Formula	Space group	Case	Method	Remark	Result
IrRhGe4	Fddd	arsenic-on-germanium substitution, 1-in-16 replacement	HSE	-	N(E) within ~0.4 eV of EF 0.295 states/eV per atom
TaRu3Al2	P4/mmm	zirconium-on-tantalum substitution, 1-in-4 replacement	MS-PBEl	-	N(E) within ~0.4 eV of EF 0.437 states/eV per atom
Nb3S4	P63/m	cobalt-on-niobium substitution, 1-in-12 replacement	HSE	-	N(E) within ~0.4 eV of EF 0.262 states/eV per atom; spin polarisation in the vicinity of the Fermi level 1.03 %; total magnetic moment per cell 2.009 μ_B; largest atomic spin magnetic moment 2.021 μ_B
Ge2Si7C3	Cm	-	vdW-DF2	-	N(E) within ~0.4 eV of EF 0.086 states/eV per atom
Mg2InGa	P4/mmm	-	HISS	-	N(E) within ~0.4 eV of EF 0.329 states/eV per atom
La2Zn2Al3	P21/m	-	OFR2	-	N(E) within ~0.4 eV of EF 0.549 states/eV per atom
La2Pd5Zn2	P4/mmm	-	r2SCAN+SOC	-	N(E) within ~0.4 eV of EF 0.428 states/eV per atom
Hf2Ti2Se7Te	-	freestanding sheet	GGA-PBEsol	-	N(E) within ~0.4 eV of EF 0.324 states/eV per atom
Y3Fe4Si4	I-42m	titanium-on-yttrium substitution, 1-in-9 replacement	HSE	-	N(E) within ~0.4 eV of EF 0.492 states/eV per atom
Au5AgSb	P4/mmm	-	DFT-LDA	-	N(E) within ~0.4 eV of EF 0.356 states/eV per atom
La7Bi3N2	I4/mmm	indium-on-bismuth substitution (9-fold site), 1-in-6 replacement	GGA-PBEsol	-	N(E) within ~0.4 eV of EF 0.775 states/eV per atom
Sr2PdNi3As4	P-4m2	-	optB86b-vdW	-	N(E) within ~0.4 eV of EF 0.605 states/eV per atom
Rh2Si	Pnma	aluminum-on-silicon substitution, 1-in-8 replacement	r2SCAN+SOC	-	N(E) within ~0.4 eV of EF 0.633 states/eV per atom
TaMo3S6Se2	P-6m2	iodine-on-selenium substitution, 1-in-8 replacement	r2SCAN+D3(BJ)+SOC	-	N(E) within ~0.4 eV of EF 0.154 states/eV per atom
MgRu2Al3	P4/mmm	calcium-on-magnesium substitution, 1-in-9 replacement	optB88-vdW	doubtful	N(E) within ~0.4 eV of EF 0.273 states/eV per atom
HfIrAl5	P4/mmm	tantalum-on-hafnium substitution, 1-in-4 replacement	r²SCAN	-	N(E) within ~0.4 eV of EF 0.341 states/eV per atom
HfZr3C2S2	P3m1	-	BEEF-vdW	-	N(E) within ~0.4 eV of EF 0.237 states/eV per atom
Pt2Si3	P63/mmc	lead-on-platinum substitution, 1-in-12 replacement	r²SCAN	-	N(E) within ~0.4 eV of EF 0.275 states/eV per atom
V4C3Si	P63/mmc	tantalum-on-vanadium substitution (6-fold site), 12.5% Ta doping	r²SCAN	-	N(E) within ~0.4 eV of EF 0.592 states/eV per atom
Hf4MoC3N2	R-3m	oxygen-on-nitrogen substitution, 1-in-6 replacement	GGA-PBEsol	-	N(E) within ~0.4 eV of EF 0.274 states/eV per atom
paramontroseite VO2	-	bismuth-on-vanadium substitution, 1-in-8 replacement	HSE12s	doubtful: the cell isn't fully relaxed	N(E) within ~0.4 eV of EF 0.000 states/eV per atom; total magnetic moment per cell 6 μ_B; largest atomic spin magnetic moment 0.882 μ_B
Mg3Zn8Sn	P3m1	neutral antisite zinc on the magnesium sublattice (next to 3 Mg, 1 Sn and 12 Zn), supercell size: 36 atoms	GGA-PBEsol	-	N(E) within ~0.4 eV of EF 0.290 states/eV per atom
Pd9ZnBi2	P4/mmm	neutral Zn-on-Bi antisite, 24-atom cell	r2SCAN+SOC	-	N(E) within ~0.4 eV of EF 0.659 states/eV per atom
Sn5Ge7	P-4m2	indium-on-germanium substitution (site 4 of 4), 1-in-14 replacement	optB88-vdW	-	N(E) within ~0.4 eV of EF 0.185 states/eV per atom